DFT results

TiS2 (P-3m1, No. 164), under uniaxial strain of +2.4% in the [1-100] direction, other dimensions fixed by LDA => average band velocity magnitude at E_F 3.584 10⁵ m/s, total energy per atom referenced to zero strain 4.966 meV atom⁻¹, σ (uniaxial, tension positive) 3.783 GPa